Computed values

formula & space group & system & theory & remark & result \\
\hline
BaLaO & P4/nmm & - & GGA-PBEsol & doubtful: it relaxed to a cell whose proportions differ from the given one's by over 8% & density of states within about 0.2 eV of the Fermi level 1.512 states/eV per atom; shear modulus (Hill average) 10.37 GPa; Young's modulus (Hill average) 25.19 GPa; elastic constant C11 53.81 GPa; elastic constant C12 -0.40 GPa; elastic constant C13 7.83 GPa \\
GeSiC & P3m1 & at 3 GPa & r2SCAN+SOC & - & density of states within about 0.2 eV of the Fermi level 0.172 states/eV per atom \\
RuIr5 & Cmmm & +3% biaxial strain in the (001) plane, other dimensions held & r²SCAN & - & density of states within about 0.2 eV of the Fermi level 0.921 states/eV per atom; energy relative to the unstrained cell 62.32 meV/atom; mean in-plane stress, positive in tension 21.79 GPa \\
Mg2Co3Ga & R-3m & +2% biaxial strain in the (0001) plane, other dimensions held & LDA (VWN) & - & density of states within about 0.2 eV of the Fermi level 1.069 states/eV per atom; spin polarisation near the Fermi level -58.88 %; largest spin moment on one atom 1.235 μB \\
PtPd$_{2}$ & Cmcm & uniaxial strain ∥ [001]: -1.5% & r2SCAN-L & - & density of states within about 0.2 eV of the Fermi level 1.991 states/eV per atom; energy relative to the unstrained cell 0.509 meV/atom; uniaxial stress, positive in tension -1.031 GPa \\
Ta$_{2}$W$_{5}$ & R$\bar{3}$m & - & optB88-vdW & - & density of states within about 0.2 eV of the Fermi level 0.397 states/eV per atom \\
TiTaW$_{2}$Mo$_{4}$ & R$\bar{3}$m & - & WC & - & density of states within about 0.2 eV of the Fermi level 0.597 states/eV per atom \\
In$_{4}$BSb$_{5}$ & Imm2 & - & r2SCAN+SOC & - & density of states within about 0.2 eV of the Fermi level 0.038 states/eV per atom \\
Sn$_{3}$NbS$_{2}$Se$_{3}$ & P3m1 & - & rVV10 & - & density of states within about 0.2 eV of the Fermi level 0.403 states/eV per atom; shear modulus (Hill average) 13.17 GPa; Young's modulus (Hill average) 34.99 GPa; elastic constant C11 80.08 GPa; elastic constant C12 38.97 GPa; elastic constant C13 16.06 GPa \\
Pt$_{7}$Ni$_{2}$ & P$\bar{3}$1m & ε$_{biax}$ = +1.6% in the (11$\bar{2}$0) plane & HSE12s & - & density of states within about 0.2 eV of the Fermi level 0.436 states/eV per atom; spin polarisation near the Fermi level -26.41 %; largest spin moment on one atom 1.654 μB \\
MgLaPtAu & R3m & - & N12-SX & - & density of states within about 0.2 eV of the Fermi level 0.331 states/eV per atom; mean Fermi velocity 7.698 10⁵ m/s \\
tantalum(II) oxide & P4/nmm & +2.4% strain along [001], no Poisson relaxation & AM05 & - & density of states within about 0.2 eV of the Fermi level 0.620 states/eV per atom; mean Fermi velocity 4.138 10⁵ m/s; energy relative to the unstrained cell 6.800 meV/atom; uniaxial stress, positive in tension 7.244 GPa \\